DFT results

When Cu₂Nb (P6/mmm, #191) is calculated with DFT-r2SCAN, the Drude lifetime of the electrons at 300 K in r2SCAN, with any correction for spin-orbit coupling is 21.5 fs, the phonon-limited resistivity at 77 K by Ziman's formula in r2SCAN, with any correction for spin-orbit coupling is 1.21 μΩ cm, the plasma energy in r2SCAN, with any correction for spin-orbit coupling is 4.84 eV, the rise of the phonon-limited resistivity with temperature at 300 K in r2SCAN, with any correction for spin-orbit coupling is 0.373 % per K, the ratio of the highest to the lowest resistivity by direction is 8.72 and the phonon-limited resistivity at 300 K along the best direction is 3.97 μΩ cm.
When In₇Cd (Fm-3m, #225) is calculated with DFT-r2SCAN, the Drude lifetime of the electrons at 300 K in r2SCAN, with any correction for spin-orbit coupling is 4.4 fs, the phonon-limited resistivity at 77 K by Ziman's formula is 3.08 μΩ cm, the plasma energy in r2SCAN, with any correction for spin-orbit coupling is 9.24 eV, the rise of the phonon-limited resistivity with temperature at 300 K in r2SCAN, with any correction for spin-orbit coupling is 0.337 % per K, the ratio of the highest to the lowest resistivity by direction in r2SCAN, with any correction for spin-orbit coupling is 1.00 and the phonon-limited resistivity at 300 K along the best direction in r2SCAN, with any correction for spin-orbit coupling is 12.91 μΩ cm.
When CuNbGe (P4/nmm, #129) is calculated with DFT-r2SCAN, the Drude lifetime of the electrons at 300 K in r2SCAN, with any correction for spin-orbit coupling is 27.6 fs, the phonon-limited resistivity at 77 K by Ziman's formula in r2SCAN, with any correction for spin-orbit coupling is 4.04 μΩ cm, the plasma energy in r2SCAN, with any correction for spin-orbit coupling is 2.50 eV, the rise of the phonon-limited resistivity with temperature at 300 K in r2SCAN, with any correction for spin-orbit coupling is 0.369 % per K, the ratio of the highest to the lowest resistivity by direction is 1.40 and the phonon-limited resistivity at 300 K along the best direction is 22.91 μΩ cm.
When CuNbSi₂ (P4/nmm, #129) is calculated with DFT-r2SCAN, the Drude lifetime of the electrons at 300 K in r2SCAN, with any correction for spin-orbit coupling is 36.5 fs, the phonon-limited resistivity at 77 K by Ziman's formula in r2SCAN, with any correction for spin-orbit coupling is 2.01 μΩ cm, the plasma energy in r2SCAN, with any correction for spin-orbit coupling is 2.25 eV, the rise of the phonon-limited resistivity with temperature at 300 K in r2SCAN, with any correction for spin-orbit coupling is 0.429 % per K, the ratio of the highest to the lowest resistivity by direction in r2SCAN, with any correction for spin-orbit coupling is 1.23 and the phonon-limited resistivity at 300 K along the best direction in r2SCAN, with any correction for spin-orbit coupling is 23.06 μΩ cm.
When CuBa (P6₃/mmc, #194) is calculated with DFT-r2SCAN, the Drude lifetime of the electrons at 300 K in r2SCAN, with any correction for spin-orbit coupling is 21.0 fs, the phonon-limited resistivity at 77 K by Ziman's formula in r2SCAN, with any correction for spin-orbit coupling is 6.94 μΩ cm, the plasma energy in r2SCAN, with any correction for spin-orbit coupling is 2.68 eV, the rise of the phonon-limited resistivity with temperature at 300 K in r2SCAN, with any correction for spin-orbit coupling is 0.342 % per K, the ratio of the highest to the lowest resistivity by direction is 1.06 and the phonon-limited resistivity at 300 K along the best direction is 31.66 μΩ cm.